First-principles data

Formula	Space group	System	Functional	Lowest of the three local vibrational mode energies of Ar (host atoms fixed) [meV]	Intermediate ħω of the three localized Ar modes in a rigid host lattice [meV]	ħω_max of the three Ar modes (fixed host) [meV]
AuAl2	Fm-3m	Ar trapped at a vacancy of Au, Ar next to 8 Al	r2SCAN meta-GGA	16	16	18
Ti2AlC	P63/mmc	Ar trapped at a vacancy of Ti, Ar next to 5 Ti and 7 Al, one Al atom moved from its own site to a site of Ti	r2SCAN meta-GGA	19	20	23